First-principles data

- NbTaMo4 in Cmmm: HSE06 average volume per atom 16.1 Å^3/atom
- NiAgO2 in P2/m: HSE06 (remark: doubtful) calculated electronic band gap 1.14 eV
- trigonal In4NAs3 in P3m1, no. 156, at 6 GPa: AM05 average volume per atom 23.0 Å^3/atom
- cubic Sr2WAlO6 in Fm-3m, no. 225: HSE06 calculated electronic band gap 0.00 eV
- Sc4Nb4SnGe3 in I4mm: PET-OMAD-S (machine-learned potential) (remark: doubtful: the cell and its end members may not have kept one structure) ScNbGe–ScNbSn mixing energy (P4/nmm endmembers as reference) 15.21 meV/atom
- orthorhombic Pt3Au6ZnHg2 in Cmm2, no. 35, +2% biaxial strain in the (100) plane: GAM N(E) within ~0.4 eV of EF 0.340 states/eV per atom, ΔE vs. the undeformed cell 3.635 meV/atom, average of the two in-plane principal stresses (tension taken as positive) 1.698 GPa
- orthorhombic ZrRhPdAu in Pmmm, no. 47, +1.6% uniaxial strain along [010], other dimensions held: HSE06 calculated electronic band gap 0.00 eV
- Sn4CdSTe4 in R3m: r²SCAN average volume per atom 29.7 Å^3/atom
- orthorhombic MgCd2Zn2Se5 in Imm2, no. 44, on the lattice of MgCd2Zn2S5: HISS calculated electronic band gap 3.01 eV
- K4TeSe in P4/mmm, on the lattice of Rb4TeSe: HSE06 (remark: without LO-TO splitting) highest phonon wavenumber at q = 0 (without LO–TO splitting) 128 1/cm
- trigonal Mg2Pb2SSe3 in P3m1, no. 156: GLLB-SC hole eff. mass (directional harmonic avg.) 1.170 mₑ
- MgBe2HgTe4 in P-42m: HSE06 hole eff. mass (directional harmonic avg.) 0.265 mₑ, Hill-averaged shear modulus GH 23.65 GPa, polycrystalline Young's modulus (Hill) 60.99 GPa, largest normal-mode wavenumber at the simulation cell's Brillouin-zone center 455.6 1/cm, ν_VRH 0.289, vL (polycrystal) 3.774 km/s
- Ga8SbP7 in F-43m: r²SCAN+D3(BJ)-ATM average volume per atom 21.0 Å^3/atom
- tetragonal NaLiTeO4 in I-4, no. 82, +2.4% uniaxial strain along [110], other dimensions held: GW (G₀W₀@HSE06) calculated minimum vertical band gap 7.093 eV
- orthorhombic Sc2GaP in Cmcm, no. 63: r²SCAN+D3(BJ) heat of formation -1.22 eV/atom
- orthorhombic PtNiGeSi in Pmm2, no. 25, at 7.5 GPa: SOGGA (remark: without LO-TO splitting) highest phonon wavenumber at q = 0 (without LO–TO splitting) 415 1/cm